r2SCAN+rVV10 gives acetic acid adsorbed on Ge(100)-(2×1), with one SH and one H on each dimer, and every SH on the same side of the row (coverage 0.78 per nm², intact) an adsorption-induced deformation energy of the surface of 0.07 eV, a deformation energy of the adsorbate of 0.04 eV, an adsorbate-surface interaction energy E_int at the adsorbed geometry of -0.74 eV and an E_ads,nl (nonlocal dispersion part of the adsorption energy) of -0.21 eV.
r2SCAN+rVV10 gives ZnEt2 adsorbed on GaAs(110), with one OH on each top Ga and one H on each top As (coverage 0.74 per nm², intact) (remark: the surface is metastable, as it has a lower form) an adsorption-induced deformation energy of the surface of 0.09 eV, a deformation energy of the adsorbate of 0.18 eV, an adsorbate-surface interaction energy E_int at the adsorbed geometry of -1.15 eV and an E_ads,nl (nonlocal dispersion part of the adsorption energy) of -0.38 eV.